DFT results

Crystal, Space group, Theory, Result, measured
Zr₃GeO, Cmcm, r²SCAN, volumetric mass density 7.17 g/cm^3; energy relative to the most stable decomposition products 27 meV/atom; cohesive energy of the solid 6.38 eV per atom; total density of states (TDOS) at EF 0.35 per eV per atom, -
PN₃H₆F₂, R32, r2SCAN+rVV10, volumetric mass density 1.80 g/cm^3; energy relative to the most stable decomposition products 42 meV/atom; cohesive energy of the solid 3.75 eV per atom, -
nowackiite (Cu₆Zn₃As₄S₁₂), -, r2SCAN+rVV10, volumetric mass density 4.47 g/cm^3; energy relative to the most stable decomposition products 30 meV/atom; cohesive energy of the solid 3.59 eV per atom, "density = 4.3 g/cm³ (nowackiite, single crystal, calculated from cell, X-ray)"
SnP₂Se₃S₃, R3, r2SCAN+rVV10, volumetric mass density 3.87 g/cm^3; energy relative to the most stable decomposition products 8 meV/atom; cohesive energy of the solid 3.39 eV per atom, -
Zn₂AuGaSe₄, I4̄2m, r²SCAN, volumetric mass density 6.28 g/cm^3; energy relative to the most stable decomposition products 62 meV/atom; cohesive energy of the solid 3.03 eV per atom, -
Ba₅Nb₂O₉, P6₃/mmc, r²SCAN, volumetric mass density 5.75 g/cm^3; energy relative to the most stable decomposition products 35 meV/atom; cohesive energy of the solid 6.00 eV per atom, -
BaCu₃Au₂, P6/mmm, r²SCAN, volumetric mass density 10.47 g/cm^3; energy relative to the most stable decomposition products 174 meV/atom; cohesive energy of the solid 3.65 eV per atom; total density of states (TDOS) at EF 0.43 per eV per atom, -
Na₂BaO, P4/nmm, r²SCAN, volumetric mass density 2.85 g/cm^3; energy relative to the most stable decomposition products 34 meV/atom; cohesive energy of the solid 3.10 eV per atom; total density of states (TDOS) at EF 0.26 per eV per atom, -
Sr₂PdO₃, Immm, r²SCAN, volumetric mass density 6.05 g/cm^3; energy relative to the most stable decomposition products -39 meV/atom; cohesive energy of the solid 4.97 eV per atom, "density = 6.06 g/cm³ (X-ray density, X-ray powder diffraction)"
TlPb₆BiNiSi₆O₂₁, R3c, r²SCAN, volumetric mass density 6.91 g/cm^3; energy relative to the most stable decomposition products 25 meV/atom; cohesive energy of the solid 5.30 eV per atom, -
Ca₃As₂O₆, P1̄, r²SCAN, volumetric mass density 3.60 g/cm^3; energy relative to the most stable decomposition products -18 meV/atom; cohesive energy of the solid 5.11 eV per atom, -
YNbO₄, P2/c, r²SCAN, volumetric mass density 5.57 g/cm^3; energy relative to the most stable decomposition products -109 meV/atom; cohesive energy of the solid 7.11 eV per atom, YNbO4 (C2/c): density = 5.52 g/cm³